DFT results

Crystal, Space group, Case, Functional, Result, expt.
CdSn2GeSe4, "R3m, No. 160", -, HSE06 with spin-orbit coupling, calculated bandgap 0.98 eV, -
Nb3Sb3O13, "Cm, No. 8", -, HSE06, cell volume per atom 15.4 Å3/atom, -
lithium zirconium nitride (Li2Zr3N4), "R-3m, No. 166", -, LDA, repulsive spin-fluctuation interaction strength μ_s 0.05, -
Pd-Au-Zn compound Pd2AuZn, "P4/mmm, No. 123", -, "phonons alone in r²SCAN, at 300 K", electron MFP at 300 K from r²SCAN 38.2 nm, -
tin sulfide (SnS), "Ama2, No. 40", -, HSE06+D3, ΔH_f -0.52 eV per atom, SnS (Pnma): formation enthalpy = -100 kJ/mol (298 K)
BaGe2O5, Cmce, -, r2SCAN, ΔH_f -2.24 eV per atom, -
scandium zirconium titanium nitride (Sc3ZrTiN5), "R3m, No. 160", -, r2SCAN, net spin moment 0.00 μB/atom, -
ScTeSe, "P-1, No. 2", -, r2SCAN, cell volume per atom 26.2 Å3/atom, -
rutile-type ZrO2, -, -, r2SCAN, ΔH_f -3.69 eV per atom, "ZrO2 (monoclinic, P21/c): formation enthalpy = -1100.6 kJ/mol (298 K)"
MgNiPd2O6, Cmmm, -, r²SCAN+U, calculated bandgap 0.91 eV, -
Nb-Bi compound Nb9Bi, "P4/mmm, No. 123", (001) surface plane, r2SCAN, surface energy 0.60 J m⁻², -
Ca-Pd-Zn compound Ca2Pd3Zn, "R-3m, No. 166", (0001) surface plane, r2SCAN, electron work function 2.82 eV, -
calcium palladium oxide (CaPd3O6), "Cmmm, No. 65", -, r2SCAN, crystallographic density D_x 6.50 g cm⁻³; ΔE vs. competing phases -42 meV/atom; cohesion energy 4.30 eV per atom, -
Mg13Ni10O24, P-1, -, r²SCAN+U, cell volume per atom 9.3 Å3/atom, -
ordered ReSe0.5S1.5, "P-1, No. 2", -, vdW-DF-cx, ΔH_f -0.57 eV per atom, -
Be2GeSiN4, I-4, temperature: 300, Boltzmann equation in r²SCAN, "directionally averaged lattice thermal conductivity κ_L at 300 K from the r2SCAN phonon BTE 96.11 W m⁻¹ K⁻¹; κ_lat along the lowest-conductivity axis (T = 300 K, r²SCAN) 89.0 W m⁻¹ K⁻¹; highest-to-lowest directional ratio of lattice thermal conductivity κ_l at 300 K obtained by solving the BTE with r2SCAN force constants 1.22; mean relative phonon linewidth at 300 K (BTE, r2SCAN) 0.19 %; wave-like tunneling fraction of the lattice thermal conductivity at 300 K from the Boltzmann transport equation with r2SCAN 0.09 %", -